* GaAl2As3 (space group Imm2, No. 44), at 4.5 GPa: GFN1-xTB (tight binding) average volume per atom 21.1 Å³ per atom